First-principles data

According to r2SCAN+D4, MgPSe₂Br in C2/m, No. 12 has a calculated min. direct gap of 0.918 eV. At the DFT (PBEsol) level, TiPtAl in P6₃/mmc, No. 194 (ε_[112̄0] = -1.2%, uniaxial) (remark: without LO-TO splitting) shows a highest Γ-point phonon frequency of 354 cm⁻¹. At the hybrid DFT (HSE06) level, In₃Al₂P₂As₃ in R3m, No. 160 (+1% biaxial strain parallel to (0001), zero out-of-plane strain) (remark: without LO-TO splitting) shows a highest Γ-point phonon frequency of 431 cm⁻¹. At the DFT (r2SCAN) level, Si2S3O in C2 (+3% biaxial strain in the (010) plane) shows an average volume per atom of 21.6 A^3/atom. At the DFT (r2SCAN) level, Pt₃In₄ in R3̄m, No. 166 (keeping the Rh₃In₄ lattice) shows a N(E) within ~0.2 eV of E_F of 0.327 states/eV per atom. At the r2SCAN+rVV10 level, As2Se3 in C2/m shows a calculated min. direct gap of 0.800 eV. As measured, As2Se3 (phase not stated) has a smallest direct gap of 2.2 eV (single crystal, optical absorption and photoconduction). At the DFT (PBEsol) level, Zn₂Ni₃In in R3̄m, No. 166 (remark: without LO-TO splitting) shows a highest Γ-point phonon frequency of 362 cm⁻¹. At the PET-OMAD-S (machine-learned potential) level, VW2C2N in Amm2 shows an average volume per atom of 9.7 A^3/atom. According to hybrid DFT (HSE06), ScPdAg in Fmm2 has a calculated energy band gap of 0.00 eV. According to hybrid DFT (HSE06), RhNi₂Ag₃ in P4/mmm, No. 123 (keeping the RhNi₂Zn₃ lattice) has a calculated energy band gap of 0.00 eV. According to SCAN+rVV10, MgCdSeS in P1, No. 1 (remark: doubtful) has a direction-averaged hole mass m_h (harmonic mean) of 0.574 m0. According to DFT (r2SCAN), NiW₃B₄ in Cm, No. 8 has a lowest optical phonon frequency at Γ (imaginary shown as negative) of 90.73 cm⁻¹. According to hybrid DFT (HSE06), Pb3SnSTe3 in R3m (-2% uniaxial strain along [0001]) has an average volume per atom of 31.6 A^3/atom. At the DFT (r2SCAN) level, Ag₂TlBiCl₆ in R3, No. 146 shows a lowest optical phonon frequency at Γ (imaginary shown as negative) of 34.13 cm⁻¹, a one-third of the trace of the high-frequency dielectric tensor of 3.967, an isotropically averaged refractive index n(λ → ∞) of 1.992 and a double refraction (n_e − n_o) of -0.031. At the HISS level, Pt₂InF₈ in C2/m, No. 12 shows a N(E) within ~0.4 eV of E_F of 0.167 states/eV per atom. At the HSEsol level, Y₂GeS in R3̄m, No. 166 (remark: without LO-TO splitting) shows a highest Γ-point phonon frequency of 251 cm⁻¹.